DFT results

* Ga2AlIn3S3Se3, freestanding sheet: PBE0@PBE (remark: doubtful) valence band maximum below the vacuum level 6.61 eV
* ZnSnSb2 (I-42d), (110) surface, 4.4 Å film: r2SCAN valence band maximum below the vacuum level 4.98 eV
* Ga2SeS, freestanding sheet: LDA (remark: doubtful) valence band maximum below the vacuum level 6.02 eV
* Ge3Si (R3m), (11-20) surface, 7.9 Å film, hydrogen-capped: PBEsol valence band maximum below the vacuum level 4.49 eV